Computed values

| crystal | case | method | remark | result |
|---|---|---|---|---|
| bare Mo(110) | Mo(CO)6 adsorbed on a full inhibitor layer of aniline (bound by aniline → C6H6N* + ½ H2; 2.6 per nm²), 1.54 nm² cell | transition-state theory on rev-vdW-DF2//r²SCAN+rVV10 | not checked against measurements; with estimated vibrations | log10 of the rate constant of molecular desorption in s⁻¹ (150 °C) 12.7 |
| amorphous Al₂O₃ surface with 7.2 OH groups per nm² after bis(tert-butylimido)bis(dimethylamido)molybdenum reacts with O-H* to form O-Mo(NtBu)2(NMe2)* and release dimethylamine | H2 adsorbed, 2.22 nm² cell | transition-state theory on ωB97M-V//r²SCAN+rVV10 | not checked against measurements; one patch of a glass that a learned potential made; the precursor's own reaction is doubtful; the slab has a lower form | log10 of the rate constant of molecular desorption in s⁻¹ (250 °C) 13.0; log10 of the rate constant of molecular desorption in s⁻¹ (350 °C) 13.0; log10 of the rate constant of molecular desorption in s⁻¹ (450 °C) 13.0 |
| amorphous Si₃N₄ surface with 4.3 NH₂ nm⁻² and 4.3 NH nm⁻² | tetrakis(dimethylamido)hafnium adsorbed on a full inhibitor layer of butanoic acid (bound by nPrCOOH + NH2* → C4H7O2* + NH3; 4.3 per nm²), 1.16 nm² cell | transition-state theory on HSE06-D3(BJ)//r²SCAN+rVV10 | not checked against measurements; one patch of a glass that a learned potential made; the slab has a lower form; with estimated vibrations | log10 of the rate constant of molecular desorption in s⁻¹ (150 °C) 11.2; log10 of the rate constant of molecular desorption in s⁻¹ (250 °C) 12.7 |
| clean TiN(100) | tricarbonyl(2,3-dimethylbutadiene)ruthenium adsorbed on a full inhibitor layer of 3-hexyne (bound by hexyne → C6H9* + ½ H2; 2.8 per nm²), 1.78 nm² cell | transition-state theory on r²SCAN+rVV10 | not checked against measurements; its electronic state is in doubt; with estimated vibrations | log10 of the rate constant of molecular desorption in s⁻¹ (150 °C) 11.7 |
| amorphous SiO₂ film surface with an areal OH density of 4.1/nm² | tricarbonyl(1,3-cyclohexadiene)ruthenium adsorbed on a full inhibitor layer of (dimethylamino)trimethylsilane (bound by SiMe3(NMe2) + H* → SiC3H9* + C2H7N; 2.8 per nm²), 1.45 nm² cell | transition-state theory on ωB97M-V//r²SCAN+rVV10 | not checked against measurements; one patch of a glass that a learned potential made; the slab has a lower form; with estimated vibrations | log10 of the rate constant of molecular desorption in s⁻¹ (150 °C) 11.8; log10 of the rate constant of molecular desorption in s⁻¹ (250 °C) 13.0 |
| Ru (0001), bare | tricarbonyl(trimethylenemethane)ruthenium adsorbed on a full inhibitor layer of isopropanol (bound by iPrOH → C3H7O* + ½ H2; 3.8 per nm²), 1.57 nm² cell | transition-state theory on optB88-vdW//r²SCAN+rVV10 | not checked against measurements; it binds more strongly between the inhibitors; with estimated vibrations | log10 of the rate constant of molecular desorption in s⁻¹ (150 °C) 11.8; log10 of the rate constant of molecular desorption in s⁻¹ (250 °C) 12.9 |
| disordered RuO₂ adlayer on Ru(0001) with surface OH coverage of 3.8 per nm² (model of native RuOx on Ru) | tricarbonyl(trimethylenemethane)ruthenium adsorbed on a full inhibitor layer of (dimethylamino)trimethylsilane (bound by SiMe3(NMe2) + H* → SiC3H9* + C2H7N; 2.5 per nm²), 1.57 nm² cell | transition-state theory on optB88-vdW//r²SCAN+rVV10 | not checked against measurements; its electronic state is in doubt; one patch of a glass that a learned potential made; with estimated vibrations | log10 of the rate constant of molecular desorption in s⁻¹ (150 °C) 10.9; log10 of the rate constant of molecular desorption in s⁻¹ (250 °C) 12.2; log10 of the rate constant of molecular desorption in s⁻¹ (350 °C) 13.0 |
| W (110), bare | tetrakis(dimethylamido)hafnium adsorbed on a full inhibitor layer of ethanethiol (bound by EtSH → C2H5S* + ½ H2; 6.1 per nm²), less one molecule per cell,, 1.48 nm² cell | transition-state theory on optB88-vdW//r²SCAN+rVV10 | not checked against measurements; with estimated vibrations | log10 of the rate constant of molecular desorption in s⁻¹ (150 °C) 11.9 |